Computed values

We ran PBEsol on TaNbW2 (F-43m) (at 12 GPa) and found that its lowest ω_opt(Γ) (< 0 if imaginary) is 177.4 cm^-1.